DFT results

According to DFT (LDA), BSi₂P (I4̄2d) has a CBM effective mass of 0.31 m_e. According to DFT (LDA), Ba₃Lu₂O₆ (I4/mmm) has a CBM effective mass of 1.14 m_e. According to DFT-PBEsol, Cs₃Rb₅S₄ (Pm) has a CBM effective mass of 0.30 m_e. At the DFT-PBEsol level, K₃Lu₃Se₂S₄ (C2/m) (remark: doubtful) shows a CBM effective mass of 0.54 m_e.